Computed values

crystal	symmetry	method	remark	result
intermetallic Au₂Al₃	P3̄m1, trigonal	PET-MAD-S 1.6 (machine-learned potential)	-	modulus of rigidity (Hill average) 29.12 GPa; polycrystalline Young's modulus (Hill) 79.37 GPa; elastic stiffness coefficient c11 167.8 GPa; elastic stiffness coefficient c12 82.76 GPa; elastic stiffness coefficient c13 62.65 GPa; elastic stiffness coefficient c33 129.9 GPa
intermetallic MgAgZn	I4mm, tetragonal	PET-OMAD-S (machine-learned potential)	-	modulus of rigidity (Hill average) 21.17 GPa; polycrystalline Young's modulus (Hill) 57.87 GPa; elastic stiffness coefficient c11 79.85 GPa; elastic stiffness coefficient c12 77.64 GPa; elastic stiffness coefficient c13 60.29 GPa; elastic stiffness coefficient c33 96.20 GPa
Zn₃HgSe₂STe	Pm, monoclinic	PET-OMat-S (machine-learned potential)	-	modulus of rigidity (Hill average) 21.65 GPa; polycrystalline Young's modulus (Hill) 56.62 GPa; frequency of the highest optical mode at Γ in the computed cell 244.2 cm⁻¹; ΔH_mix relative to Hg₄Se₂STe (Pm) and Zn₄Se₂STe (Pm) 21.63 meV per atom; νH 0.308; longitudinal sound velocity vl (polycrystalline) 3.688 km s⁻¹
LiNaGeF₆	P312, trigonal	GGA-PBEsol	-	modulus of rigidity (Hill average) 18.77 GPa; polycrystalline Young's modulus (Hill) 47.53 GPa; elastic stiffness coefficient c11 72.86 GPa; elastic stiffness coefficient c12 27.62 GPa; elastic stiffness coefficient c13 18.36 GPa
titanium tantalum niobium nitride (TiTaNb₂N₄)	P4mm, tetragonal	PET-OMat-S (machine-learned potential)	-	modulus of rigidity (Hill average) 117.3 GPa; polycrystalline Young's modulus (Hill) 309.9 GPa; elastic stiffness coefficient c11 473.2 GPa; elastic stiffness coefficient c12 284.5 GPa; elastic stiffness coefficient c13 161.3 GPa; elastic stiffness coefficient c33 456.7 GPa
SnSi₃Ge₃C	Cm, monoclinic	PET-OMAD-S (machine-learned potential)	-	modulus of rigidity (Hill average) 45.03 GPa; polycrystalline Young's modulus (Hill) 115.0 GPa; frequency of the highest optical mode at Γ in the computed cell 605.5 cm⁻¹; ΔH_mix relative to SnSi₆C (Cm) and SnGe₆C (Cm) 23.88 meV per atom; νH 0.277; Vickers hardness (empirical model) 6.799 GPa
CdHg₃SSe₂Te	Cm, monoclinic	PET-OMat-S (machine-learned potential)	-	modulus of rigidity (Hill average) 13.71 GPa; polycrystalline Young's modulus (Hill) 36.97 GPa; frequency of the highest optical mode at Γ in the computed cell 233.6 cm⁻¹; ΔH_mix relative to Cd₄SSe₂Te (I4̄2m) and Hg₄SSe₂Te (I4̄2m) 3.339 meV per atom; νH 0.349; longitudinal sound velocity vl (polycrystalline) 2.924 km s⁻¹
intermetallic RuRh₃	Pm3̄m, cubic	PET-OMAD-S (machine-learned potential)	-	modulus of rigidity (Hill average) 187.6 GPa; polycrystalline Young's modulus (Hill) 462.3 GPa; frequency of the highest optical mode at Γ in the computed cell 212.8 cm⁻¹; ΔE_mix vs. Fm3̄m Rh and Fm3̄m Ru 17.32 meV per atom; νH 0.232; longitudinal sound velocity vl (polycrystalline) 6.517 km s⁻¹
SrSnTeO₆	P312, trigonal	PET-OMAD-S (machine-learned potential)	-	modulus of rigidity (Hill average) 43.25 GPa; polycrystalline Young's modulus (Hill) 111.8 GPa; elastic stiffness coefficient c11 203.7 GPa; elastic stiffness coefficient c12 98.91 GPa; elastic stiffness coefficient c13 49.92 GPa; elastic stiffness coefficient c33 91.48 GPa
intermetallic Cu₂Al₇	P3̄1m, trigonal	PET-OMat-S (machine-learned potential)	-	modulus of rigidity (Hill average) 35.75 GPa; polycrystalline Young's modulus (Hill) 95.42 GPa; elastic stiffness coefficient c11 136.0 GPa; elastic stiffness coefficient c12 60.88 GPa; elastic stiffness coefficient c13 84.70 GPa; elastic stiffness coefficient c33 137.9 GPa
CsRbAs₂F₈	C2, monoclinic	SevenNet-l3i5+D3(BJ) (machine-learned potential)	-	modulus of rigidity (Hill average) 5.48 GPa; polycrystalline Young's modulus (Hill) 14.58 GPa; frequency of the highest optical mode at Γ in the computed cell 585.7 cm⁻¹; ΔH_mix relative to CsAsF₄ (C2) and RbAsF₄ (C2) 0.212 meV per atom; νH 0.332; longitudinal sound velocity vl (polycrystalline) 2.470 km s⁻¹
intermetallic Ta₂Pd	I4/mcm, tetragonal	EAM (force field)	-	modulus of rigidity (Hill average) 60.22 GPa; polycrystalline Young's modulus (Hill) 165.8 GPa; elastic stiffness coefficient c11 303.4 GPa; elastic stiffness coefficient c12 232.6 GPa; elastic stiffness coefficient c13 173.3 GPa; elastic stiffness coefficient c33 271.6 GPa
K4Au4SeS3	Pm	PET-MAD-S 1.6 (machine-learned potential)	-	modulus of rigidity (Hill average) 4.72 GPa; polycrystalline Young's modulus (Hill) 12.61 GPa; frequency of the highest optical mode at Γ in the computed cell 326.4 cm⁻¹; ΔH_mix relative to KAuS (Pnma) and KAuSe (Pnma) 0.500 meV per atom; νH 0.337; longitudinal sound velocity vl (polycrystalline) 1.985 km s⁻¹
Zr₄CN₃	Pmmm, orthorhombic	PET-OMat-S (machine-learned potential)	-	modulus of rigidity (Hill average) 143.8 GPa; polycrystalline Young's modulus (Hill) 357.8 GPa; νH 0.244; longitudinal sound velocity vl (polycrystalline) 7.773 km s⁻¹; polycrystalline transverse sound velocity 4.524 km s⁻¹; elastic Debye temperature θD 646.0 K
Li2RaSiS4	I-42m	PET-MAD-S 1.6 (machine-learned potential)	-	modulus of rigidity (Hill average) 15.71 GPa; polycrystalline Young's modulus (Hill) 42.18 GPa; elastic stiffness coefficient c11 66.69 GPa; elastic stiffness coefficient c12 35.80 GPa; elastic stiffness coefficient c13 33.20 GPa; elastic stiffness coefficient c33 63.04 GPa
strontium iron fluoride (SrFe₂F₆)	P3̄1m, trigonal	PET-OMat-S (machine-learned potential)	doubtful: it relaxed to a cell whose proportions differ from the given one's by over 8%	modulus of rigidity (Hill average) 20.46 GPa; polycrystalline Young's modulus (Hill) 55.32 GPa; elastic stiffness coefficient c11 89.85 GPa; elastic stiffness coefficient c12 55.94 GPa; elastic stiffness coefficient c13 51.00 GPa; elastic stiffness coefficient c33 70.53 GPa